Simulation summary

formula	symmetry	case	theory	remark	result	experimental value
AgPtPS₂	Cmc2₁	(001) surface plane	r2SCAN+rVV10	may be polar	E_surf 0.97 J/m2	-
Na₅CuI₄	I4/mmm	-	DFT-HSE06	-	computed E_gap 1.76 eV	-
CuBe₂GaTe₄	I4̄	temperature: 600, bands: hse06, carriers: holes, doping: 19	strained cells' stresses (r2SCAN)	-	input longitudinal modulus for the AMSET calculation 104 GPa	-
La₂GaP	Cmcm	-	DFT-r2SCAN	-	enthalpy of formation -1.25 eV/atom	-
CaAl₂Ge₂O₈	P3̄	-	DFT-HSE06	-	computed minimum direct band gap 5.78 eV	-
Y₄S₅	I4/m	-	DFT (LDA)	-	mean atomic volume 21.8 Å³/atom	-
Y₃ScO₆	R3	-	r2SCAN+rVV10	-	enthalpy of formation -3.87 eV/atom	-
Zr₅Al₃N	P6₃/mcm	(112̄2) surface plane	DFT-r2SCAN	-	electron work function 3.57 eV	-
VMnCoGa	F4̄3m	-	r2SCAN, with independent particles	-	imaginary part of the film's refractive index at 365 nm 3.32; 365 nm refractive index (RI) of the film 3.13	-
RuSi₂	Cmce	-	time-dependent r2SCAN	-	TDDFT principal electron energy-loss peak position 21.9 eV	-
ZnBeSe₂	I4̄2d	-	Boltzmann equation in the hybrid HSE06	-	ratio of coherences' conductivity κ_C to total lattice thermal conductivity at 300 K (Boltzmann equation, HSE06) 0.94 %; max/min LTC anisotropy at 300 K (DFT-HSE06 + BTE) 1.02; lattice contribution to the thermal conductivity at 300 K, minimized over direction (Boltzmann equation, HSE06 hybrid functional) 17.83 W/(m K); average phonon linewidth as a percentage of frequency at 300 K from a BTE calculation at the HSE06 level 0.53 %; average lattice thermal conductivity at 300 K (HSE06) 17.94 W/(m K)	-
ordered CdSe₀.₂S₀.₈	Cmc2₁	-	DFT-HSE06	-	computed E_gap 2.04 eV	-
Ba₈Pt₃P	R3̄m	-	r2SCAN+rVV10	-	shear elastic modulus 6 GPa; Young's modulus of elasticity 16 GPa	-
murdochite-type Ni₆MnO₈	-	-	DFT-HSE06	-	thermal-conductivity-weighted median phonon mean free path at 300 K from HSE06 BTE calculations 93.5 nm; HSE06 four-phonon scattering fraction for heat-carrying modes at 300 K 5 %	-
InAs	P42/mnm	-	r2SCAN+rVV10	-	density 5.31 g/cm3; decomposition energy ΔE_d (compound minus competing phases) 78 meV per atom; cohesive energy per atom 3.14 eV/atom	InAs (F-43m): density 5.655 g/cm³ (single crystal, 293 K); InAs (zinc blende, F-43m): cohesive energy 549 kJ/mol, or 2.85 eV per atom
RbF·H₂O	Pnma	-	AMSET without the carriers' screening of phonons (r2SCAN's bands fitted to HSE06's, with spin-orbit coupling)	-	μ_e (AMSET, 600 K) 4 cm²/(V s); AMSET-calculated power factor (PF) at 600 K, maximised over electron concentration 0.9 μW/(cm K²); Seebeck coefficient calculated with AMSET at 600 K and an electron concentration of 10¹⁹ cm⁻³ -299 μV/K; ZT at optimal n-type doping (T = 600 K, assumed κ_L) 0.05; electron drift mobility along the second-best axis at T = 600 K from AMSET 3 cm²/(V s); polar optical phonon scattering rate of electrons in the pure crystal at 600 K 925.5 per ps	-